{"formula": "Ag3ThBr2Cl6", "sg": "C2/m", "xc": "r²SCAN+rVV10", "volume-normalized absorption cross section of a small nanosphere in water (400–700 nm) [μm²/μm³]": 2.4, "volume-normalized absorption cross section of a small nanosphere in water (700–1350 nm) [μm²/μm³]": 5.2}
{"formula": "NaCa2SbO", "sg": "P4/mmm", "xc": "DFT (r2SCAN)", "mean atoms-in-molecules (AIM) charge on Na [e]": 0.82, "mean atoms-in-molecules (AIM) charge on Ca [e]": 1.43, "mean atoms-in-molecules (AIM) charge on Sb [e]": -2.12, "mean atoms-in-molecules (AIM) charge on O [e]": -1.57}